Simulation summary

A surface O atom (bonded to 3 Hf, and to Si of the adsorbate; 1.4 Å below the adsorbate-free surface's top heavy atom) beside the adsorbed product of the step O-H* + SiH3(NSi2H6) → O-SiH3* + disilazane on (-111)-oriented monoclinic HfO2 after surface hydroxylation (2.3 × 10¹⁴ terminal and 2.3 × 10¹⁴ bridging OH groups/cm²) (adsorbed at an areal density of 0.76/nm²) was studied in r²SCAN+rVV10 (remark: the product may have lower forms), where its shortest O-Hf bond distance equals 2.18 Å, its max. O-Hf bond distance equals 2.42 Å and its surface–adsorbate O–Si bond length equals 1.71 Å.